Simulation summary

Sr₂Ir₅Si₄ (Fmmm, orthorhombic); r2SCAN; volume 18.0 Å³ per atom